{"formula": "α-cristobalite SiO2(101) with 4.9 single silanols per nm²", "case": "band of the rock of CH2 bonded to two C (mixed with the rock of CH3 bonded to C; one mode per cell) at the reacting site before the step O-Ru(EtCp)* + N2H4 → O-Ru(NHNH2)* + EtCpH (earlier: Ru(EtCp)(dmpd) binds at O-H and loses dmpd as Hdmpd; dmpd = 2,4-dimethylpentadienyl), 1.6 nm² cell", "xc": "r2SCAN+rVV10", "remark": "such values missed their lab check in r2SCAN+rVV10", "harmonic wavenumber [cm-1]": 789, "harmonic wavenumber with D in place of H [cm-1]": 603}